DFT results

We ran HSE06 on the (100) Cs2GeCl5Br surface (space group No. 107) (3.7 Å slab) and found that its ionization potential (IP) is 7.31 eV.
When Ge substituting for C (next to 3 Ta and 3 Ti) in Ta3Ti2V2C7 (space group R-3m) (14.3% Ge) is calculated with PBEsol, the D(E) averaged from about 0.4 eV below to about 0.4 eV above EF is 0.421 states/eV per atom.
When a neutral Zr interstitial in NaCuZr2F11 (space group P-1) (30-atom cell, from the pure elements) is calculated with HSE06 (remark: doubtful: it includes the strain energy of another functional's geometry), the energy of formation is -2.09 eV.
When Cd2Hg3S2Se3 (space group Cm) is calculated with HSE06, the theoretical Eg is 0.64 eV.
We ran HSEsol on a slab model of the (100) surface of Ca4GeS5 (approximately 9 Å thick, indexed in the unit cell of the ordered structure) and found that its electron affinity χ is 1.77 eV.
When Rb2SrSnTe4 (space group No. 121) is calculated with PBEsol, the atomic volume is 37.4 Å³/atom.
We ran PBEsol on the (10-10) surface of Ta2NbC3 (space group P-3m1) (8.2 Å film) and found that its D(E) averaged from about 0.2 eV below to about 0.2 eV above EF is 0.369 states/eV per atom.
We ran r2SCAN on the (100) Au3In4Sn2 surface (space group No. 119) (4.6 Å slab) and found that its D(E) averaged from about 0.2 eV below to about 0.2 eV above EF is 0.501 states/eV per atom.